Simulation summary

We ran r2SCAN+rVV10 with HSE06 band edges on an interstitial Li atom in α-As2Se3 (remark: the carriers may be the host's own; a lower state may be missing; a further charge may be stable) and found that its sole stable charge state is 1 e. When an interstitial Li atom in α-GeSe (Pnma, orthorhombic) is calculated with HSE06 (remark: the carriers may be the host's own; a lower state may be missing; a further charge may be stable; this method missed its lab check), the sole stable charge state is 1 e. When Er replacing Bi in BiSbTe3 (P2/m, monoclinic) (chemically ordered alloy) is calculated with DD-RSH-CAM (remark: this method missed its lab check), the sole stable charge state is 0.00 e. We ran HSE06 on Se replacing Te in Mg3CdTe4 (P-43m, cubic) (chemically ordered alloy) and found that its sole stable charge state is 0.00 e. When Gd replacing Al in In3AlAs4 (P-43m, cubic) (chemically ordered alloy) is calculated with r2SCAN+rVV10 with HSE06 band edges, the sole stable charge state is 0.00 e. When Cd replacing Zn in ZnTe is calculated with r2SCAN+rVV10 with HSE06 band edges, the sole stable charge state is 0.00 e. When an interstitial Na atom in stibnite Sb2S3 is calculated with r2SCAN+rVV10 with HSE06 band edges (remark: the carriers may be the host's own; a lower state may be missing; a further charge may be stable), the sole stable charge state is 1 e.